{"compound": "Ga2Al3BAs6", "space_group": "Cm", "system": "neutral interstitial Al (Al(i)), calculated in a cell of 72 atoms", "method": "DFT-r2SCAN", "total spin magnetic moment of the cell [μ_B]": 1, "highest spin moment of any atom [μ_B]": 0.089}
{"compound": "BaPdS2", "space_group": "Cmcm", "system": "Sb dopant on a S site (Sb(S)), 1/16 substitution", "method": "DFT-PBEsol", "total spin magnetic moment of the cell [μ_B]": 1.001, "highest spin moment of any atom [μ_B]": 0.238}
{"compound": "RbAgO2", "space_group": "C2/c", "system": "P dopant on an O site (P(O)), 1/16 substitution", "method": "BEEF-vdW", "total spin magnetic moment of the cell [μ_B]": 1, "highest spin moment of any atom [μ_B]": 0.372}
{"compound": "Cs3FeBr5", "space_group": "I4/mcm", "system": "Se dopant on a Br site (Se(Br)) (next to 1 Fe), 1/20 substitution", "method": "r2SCAN+rVV10", "total spin magnetic moment of the cell [μ_B]": 17, "highest spin moment of any atom [μ_B]": 3.694}
{"compound": "Ba2NCl", "space_group": "R-3m", "system": "O substituting for Cl, 25% O", "method": "DFT-r2SCAN", "total spin magnetic moment of the cell [μ_B]": 1}
{"compound": "CaSnO3", "space_group": "R-3", "system": "Co substituting for Ca, 1 in 8", "method": "DFT-PBEsol", "total spin magnetic moment of the cell [μ_B]": 3, "highest spin moment of any atom [μ_B]": 2.517}
{"compound": "CsBeBr3", "space_group": "C2/m", "system": "Te dopant on a Br site (Te(Br)) (5-fold site), 1/24 substitution", "method": "MS-B86bl", "total spin magnetic moment of the cell [μ_B]": 1.002, "highest spin moment of any atom [μ_B]": 0.456}
{"compound": "LiBa2AgP2", "space_group": "P-6m2", "system": "Pd substituting for Li, 1 in 4", "method": "DFT-r2SCAN", "remark": "doubtful", "total spin magnetic moment of the cell [μ_B]": 0.336, "highest spin moment of any atom [μ_B]": 0.098}
{"compound": "Sc4Co3Zn", "space_group": "P4/mmm", "system": "Ag dopant on a Zn site (Ag(Zn)), 1/4 substitution", "method": "r2SCAN+rVV10", "remark": "doubtful", "total spin magnetic moment of the cell [μ_B]": 3.541}
{"compound": "Ba2LaNbO6", "space_group": "C2/m", "system": "In dopant on a Nb site (In(Nb)), 1/4 substitution", "method": "DD-RSH-CAM", "remark": "doubtful", "total spin magnetic moment of the cell [μ_B]": 0.500, "highest spin moment of any atom [μ_B]": 0.482}
{"compound": "Al3As2Sb", "space_group": "P63mc", "system": "neutral Sb vacancy, 48-atom cell", "method": "AM05", "remark": "doubtful: the moment doesn't fit the electron count, so bands are partly filled on this k-mesh", "total spin magnetic moment of the cell [μ_B]": 0.778, "highest spin moment of any atom [μ_B]": 0.050}
{"compound": "Ba3SrTa2O9", "space_group": "P-3m1", "system": "Cs dopant on a Ba site (Cs(Ba)) (12-fold site), 16.7% Cs doping", "method": "SOGGA", "total spin magnetic moment of the cell [μ_B]": 0.995, "highest spin moment of any atom [μ_B]": 0.091}
{"compound": "Ti3Co5", "space_group": "Pbam", "system": "neutral Ti vacancy defect (Vac(Ti)) (10-fold site), calculated in a cell of 32 atoms", "method": "DFT-r2SCAN", "remark": "doubtful: two programs disagree under PBEsol", "total spin magnetic moment of the cell [μ_B]": 17.75}
{"compound": "Na3CrCl6", "space_group": "P-31c", "system": "Br dopant on a Cl site (Br(Cl)), 1/24 substitution", "method": "DFT (LDA)", "total spin magnetic moment of the cell [μ_B]": 12, "highest spin moment of any atom [μ_B]": 3.155}
{"compound": "SiO2", "space_group": "P6322", "system": "Sb substituting for Si, 1 in 12", "method": "DFT-r2SCAN", "total spin magnetic moment of the cell [μ_B]": 1.002, "highest spin moment of any atom [μ_B]": 0.258}
{"compound": "CsMnTe2", "space_group": "P-1", "system": "neutral Te vacancy (3-fold site), 32-atom cell", "method": "DFT-PBEsol", "remark": "doubtful: the moment doesn't fit the electron count, so bands are partly filled on this k-mesh", "total spin magnetic moment of the cell [μ_B]": 1.333, "highest spin moment of any atom [μ_B]": 3.853}
{"compound": "Pb3Zr2TiO9", "space_group": "Cm", "system": "Ag substituting for Pb (7-fold site), 1 in 9", "method": "DFT (LDA)", "total spin magnetic moment of the cell [μ_B]": 1, "highest spin moment of any atom [μ_B]": 0.283}
{"compound": "Ba2IrO4", "space_group": "P4/mmm", "system": "S dopant on an O site (S(O)), 1/16 substitution", "method": "r2SCAN+rVV10", "remark": "not the ground state", "total spin magnetic moment of the cell [μ_B]": 12, "highest spin moment of any atom [μ_B]": 1.337}
{"compound": "beta-silicon nitride", "space_group": "P63/m", "system": "Mn dopant on a Si site (Mn(Si)), 1/18 substitution", "method": "DFT-PBEsol", "total spin magnetic moment of the cell [μ_B]": 3, "highest spin moment of any atom [μ_B]": 2.290}
{"compound": "SrZrO3 (strontium zirconate)", "space_group": "C2/m", "system": "neutral Zr vacancy defect (Vac(Zr)), calculated in a cell of 40 atoms", "method": "DFT-PBEsol", "total spin magnetic moment of the cell [μ_B]": 4, "highest spin moment of any atom [μ_B]": 0.941}
{"compound": "wolframite-type nickel molybdate", "system": "Rh dopant on a Ni site (Rh(Ni)), 1/4 substitution", "method": "GAM", "remark": "not the ground state", "total spin magnetic moment of the cell [μ_B]": 5, "highest spin moment of any atom [μ_B]": 1.414}
{"compound": "TaRuFeAl", "space_group": "F-43m", "system": "neutral Fe vacancy defect (Vac(Fe)), calculated in a cell of 32 atoms", "method": "DFT-PBEsol", "remark": "doubtful", "total spin magnetic moment of the cell [μ_B]": 0.390, "highest spin moment of any atom [μ_B]": 0.101}
{"compound": "Ag2TlBiCl6", "space_group": "R3", "system": "neutral Ag vacancy defect (Vac(Ag)) (site 2 of 2), calculated in a cell of 30 atoms", "method": "optB88-vdW", "remark": "doubtful", "total spin magnetic moment of the cell [μ_B]": 0.342, "highest spin moment of any atom [μ_B]": 0.048}
{"compound": "ramsdellite titanium dioxide", "system": "Ge dopant on an O site (Ge(O)) (site 2 of 2), 1/16 substitution", "method": "PBEsol+SOC", "total spin magnetic moment of the cell [μ_B]": 1.998, "highest spin moment of any atom [μ_B]": 0.329, "largest orbital moment magnitude on any atom [μ_B]": 0.008}
{"compound": "W3MoS2Se4Te2", "space_group": "P3m1", "system": "Br dopant on a Se site (Br(Se)) (site 3 of 4), 1/12 substitution", "method": "r2SCAN+D3(BJ)", "remark": "doubtful", "total spin magnetic moment of the cell [μ_B]": 0.199, "highest spin moment of any atom [μ_B]": 0.032}
{"compound": "tugtupite (Na4BeAlSi4O12Cl)", "system": "Cd dopant on a Na site (Cd(Na)), 1/8 substitution", "method": "TASK", "total spin magnetic moment of the cell [μ_B]": 0.997, "highest spin moment of any atom [μ_B]": 0.388}
{"compound": "Ca2PdH4", "space_group": "I4/mmm", "system": "Rh dopant on a Pd site (Rh(Pd)), 1/5 substitution", "method": "LDA+SOC", "remark": "doubtful: the moment doesn't fit the electron count, so bands are partly filled on this k-mesh", "total spin magnetic moment of the cell [μ_B]": 0.613, "highest spin moment of any atom [μ_B]": 0.259, "largest orbital moment magnitude on any atom [μ_B]": 0.145}
{"compound": "YScO4", "space_group": "Cm", "system": "Ti dopant on an Y site (Ti(Y)), 25% Ti doping", "method": "TM", "total spin magnetic moment of the cell [μ_B]": 0.998, "highest spin moment of any atom [μ_B]": 0.202}
{"compound": "MgPtO3", "space_group": "R3c", "system": "Cu substituting for Mg, 1 in 8", "method": "rVV10+U+SOC", "total spin magnetic moment of the cell [μ_B]": 0.994, "highest spin moment of any atom [μ_B]": 0.790, "largest orbital moment magnitude on any atom [μ_B]": 0.010}
{"compound": "ZnTiN2", "space_group": "I-42d", "system": "neutral Zn vacancy, 40-atom cell", "method": "AM05", "total spin magnetic moment of the cell [μ_B]": 1.996, "highest spin moment of any atom [μ_B]": 0.276}
{"compound": "SnSb2Te4", "space_group": "R-3m", "system": "Cr dopant on a Sb site (Cr(Sb)), 1/8 substitution", "method": "r2SCAN+rVV10", "total spin magnetic moment of the cell [μ_B]": 3, "highest spin moment of any atom [μ_B]": 3.382}
{"compound": "BaCu3O4", "space_group": "Cmmm", "system": "In dopant on a Cu site (In(Cu)) (site 2 of 2), 1/12 substitution", "method": "DFT-r2SCAN", "remark": "doubtful: the moment doesn't fit the electron count, so bands are partly filled on this k-mesh", "total spin magnetic moment of the cell [μ_B]": 3.698, "highest spin moment of any atom [μ_B]": 0.554}